When the initial uptake of (cyclopentadienyl)tris(dimethylamido)hafnium after the inhibitor 1-hexyne (100 Pa; a layer with a one-molecule gap in each cell wherever it stays) on bare W(110) surface relative to amorphous SiO₂ with 4.1 OH nm⁻² (P_prec = 10 Pa) is calculated with transition-state theory on rev-vdW-DF2//r²SCAN+rVV10 (no better than guessing on published processes) (remark: this method missed its lab check on sticking probabilities; first steps on ideal surfaces, not a film's selectivity; one patch of a glass that a learned potential made; the slab has a lower form; this approach missed its lab check on selectivity; uptake on W(110) is rough), the log10 of the W(110)/SiO₂ uptake rate ratio at 150 °C is -35.7, the log10 of the W(110)/SiO₂ uptake rate ratio at 250 °C is -31.0 and the log10 of the W(110)/SiO₂ uptake rate ratio at 350 °C is -27.7.